First-principles data

NpNi2 (space group Fd-3m)
functional: DFT (r2SCAN)
modulus of the Np atomic spin moment with SO coupling: 3.19 μB

SrCuSn2 (space group Cmcm)
functional: DFT (r2SCAN)
absorption cross section per particle volume (C_abs/V) for a small sphere immersed in water, 400 to 700 nm: 17 μm²/μm³
absorption cross section per particle volume (C_abs/V) for a small sphere immersed in water, 700 to 1350 nm: 7.3 μm²/μm³

Sm2BiO2 (space group I4/mmm)
functional: DFT (r2SCAN)
Sm 5d orbital occupancy per atom: 1.4
occupied Sm 5d band center relative to the Fermi level: -4.30 eV
Bi 6s orbital occupancy per atom: 1.8
occupied Bi 6s band center relative to the Fermi level: -10.51 eV
Bi 6p orbital occupancy per atom: 3.8
occupied Bi 6p band center relative to the Fermi level: -1.85 eV

K2TlPbBr6 (space group P21/c)
functional: r²SCAN+rVV10
EFG tensor eigenvalue V_zz for Pb: 2.79 ×10²¹ V/m²
EFG asymmetry parameter η at the Pb site: 0.50

Fe2(PO4)Cl (space group C2/c)
functional: r²SCAN+U
bulk elastic modulus: 94 GPa

Ag3Zn5 (space group Cmmm)
functional: DFT (r2SCAN)
average Bader volume of Ag: 17.6 Å3
average Bader volume of Zn: 13.7 Å3

strontium tantalum oxynitride (SrTaO2N) (space group Ima2)
functional: DFT (r2SCAN)
CBM effective mass: 0.52 mₑ

BaGaBi2 (space group C2/c)
functional: r²SCAN+rVV10
stiffness coefficient c11: 51.3 GPa
stiffness coefficient c12: 22.7 GPa
stiffness coefficient c13: 19.7 GPa
stiffness coefficient c22: 57.6 GPa
stiffness coefficient c23: 16.1 GPa
stiffness coefficient c33: 76.7 GPa

Sr2IrNbO6 (space group P21/m)
functional: DFT (r2SCAN)
EFG tensor eigenvalue V_zz for Nb: 4.59 ×10²¹ V/m²
EFG asymmetry parameter η at the Nb site: 0.28
size of the Nb NMR quadrupolar coupling C_Q: 35.5 MHz
highest nuclear quadrupole resonance frequency of niobium: 5.88 MHz

BaAu2Bi4 (space group P42/mnm)
functional: r²SCAN+rVV10
remark: metallic, and in good metals electrons carry most of the heat
K/μ: 4.06
compressional wave velocity: 2.66 km/s
shear sound velocity: 1.15 km/s
average sound velocity: 1.30 km/s
Debye characteristic temperature: 125 K
glass limit of κ_lat: 0.29 W/mK

Bi2CoAlO6 (space group R3)
functional: r²SCAN+U
CBM effective mass: 1.10 mₑ

Y2AsSe (space group P4/mmm)
functional: DFT (r2SCAN)
occupied Se 4p band center relative to the Fermi level: -5.15 eV

TiTaFe2Ir2Al2 (space group P-4m2)
functional: DFT (r2SCAN)
remark: metallic, and in good metals electrons carry most of the heat
K/μ: 2.12
compressional wave velocity: 5.42 km/s
shear sound velocity: 2.92 km/s
average sound velocity: 3.26 km/s
Debye characteristic temperature: 405 K
glass limit of κ_lat: 1.1 W/mK

HfPdCuSi2 (space group I-4m2)
functional: DFT (r2SCAN)
lightness (L*): 77
redness (a*): -1
color parameter b*: 2
C*: 2

Hf4SeS (space group P-6m2)
functional: hybrid DFT (HSE06)
calculated VBM–CBM gap: 0.00 eV

In4SnSe7 (space group Pmn21)
functional: r²SCAN+rVV10
E_f: -0.61 eV per atom